Simulation summary

With r²SCAN, we obtain for CsBa2BiO5 in Immm an absolute value of eQV_zz/h at the barium nucleus of 43.4 MHz, a highest nuclear quadrupole resonance frequency of barium of 23.3 MHz, a Bi-site Vzz of 33.5 ×10²¹ V/m², a Bi-site field-gradient asymmetry parameter of 0.48, an absolute value of eQV_zz/h at the bismuth nucleus of 342 MHz and a highest nuclear quadrupole resonance frequency of bismuth of 55.9 MHz.